DFT results

PBE0-D3(BJ)/SMD//B3LYP-D4 with no outer waters predicts that the aqueous conversion of [Cu(C3H3NS)(H2O)3]⁺ (distorted tetrahedral, singlet, ligand bound by 1 ring N) to [Cu(C3H3NS)(H2O)]⁺ (linear, singlet, ligand bound by 1 ring N) (balanced by liquid water; ligand, in any protonation state: thiazole) (remark: not checked against measurements) has a ΔG⦵ at 25 °C of -14.0 kJ/mol. scalar-relativistic PBE0 gives the isolated neutral Ag–Pt diatomic system (lowest electronic state found, relative to the separated-atom limit) (remark: not checked against measurements; lacks spin-orbit coupling, which matters here) a potential energy of interaction with the atoms 1.1 Å apart of 178.0 eV, a potential energy of interaction with the atoms 1.2 Å apart of 115.0 eV, a potential energy of interaction with the atoms 1.3 Å apart of 74.01 eV, a potential energy of interaction with the atoms 1.4 Å apart of 47.31 eV, a potential energy of interaction with the atoms 1.5 Å apart of 29.97 eV and a potential energy of interaction with the atoms 1.6 Å apart of 18.61 eV. HSE06 on r²SCAN geometries predicts that an O atom (bonded to 4 In; 2.99 Å from the defect) at an O vacancy (charge +2; the missing O was bonded to 3 In and 1 Zn; nearest metals In at 2.5 Å, In at 2.5 Å, In at 2.6 Å, Zn at 2.7 Å and In at 3.3 Å) in amorphous In-Ga-Zn oxide (In:Ga:Zn = 10:1:1) (remark: such values missed their lab check; a learned potential made the glass) has a ¹⁷O quadrupolar coupling constant C_Q of 2.17 MHz. r²SCAN predicts that the Mg_{Hf} defect in monoclinic hafnia (space group No. 14) (total magnetization (μB): 0 for q = 0, 1 for q = -1) (remark: one charge is never the lowest (negative U); the host also self-traps holes; such energies were too low in their lab check) has a vertical photoionization energy for hole emission from charge state 0 of 4.54 eV. r²SCAN gives an O atom (bonded to 3 Ga; 2.57 Å from the defect) at an O vacancy (charge 0; the missing O was bonded to 3 Ga; nearest metals Ga at 1.2 Å, Ga at 1.9 Å, Ga at 2.5 Å, Ga at 3.3 Å and Ga at 3.4 Å) in amorphous Ga2O3 (remark: not checked against measurements; a learned potential made the glass; includes a lasting rearrangement of the glass; with the core hole its sign may differ) an O 1s binding energy shift without final-state effects, relative to the O average in the defect-free film of 0.19 eV and an O 1s binding energy shift in the initial-state approximation, relative to the same atom without the defect of 0.16 eV. HSE06-D3(BJ)//r²SCAN+rVV10 predicts that the reaction BH3(g) → BH2* + H* (dissociative adsorption) at the two atoms of one dimer (bare Si and bare Si) on clean Si(001)-2×1, strained by +1.5% in its plane (2.44 nm² cell) (remark: not checked against measurements) has a ΔE_ads before reaction (negative if bound) of -2.18 eV and an energy change on going from the separated reactants to the product of -2.11 eV. harmonic transition-state theory on rev-vdW-DF2 predicts that the reaction SiC* → C* + Si* on Si-terminated NiSi2(111) (remark: this method missed its lab check on barriers; the surface itself rearranges) has a log10 of the rate constant of the forward reaction in s⁻¹ at 200 °C of 3.0, a log10 of the rate constant of the forward reaction in s⁻¹ at 300 °C of 4.7, a log10 of the rate constant of the forward reaction in s⁻¹ at 400 °C of 5.9 and a log10 of the reverse rate coefficient in s⁻¹ per surface site at 300 °C, for unit coverages of the reacting species of 6.8. ωB97M-V/SMD//B3LYP-D4 gives Si–Si bond scission by HF2⁻ in water for the silicon model cluster SiF3–SiH3 (1 M etchant, 3 more waters treated explicitly, associative channel) (remark: this method missed its lab check) a gas-phase electronic term ΔE‡_gas of the Gibbs energy of activation at 25 °C of 152.1 kJ/mol, a continuum solvation component of the Gibbs free energy barrier at 25 °C of -95.3 kJ/mol, a zero-point energy contribution to the Gibbs free energy of activation at 25 °C of -3.1 kJ/mol, a thermal enthalpy contribution to the Gibbs free energy of activation at 25 °C of -2.9 kJ/mol and a ΔG‡ − ΔH‡ at 25 °C (entropic term, −TΔS‡) of 7.7 kJ/mol.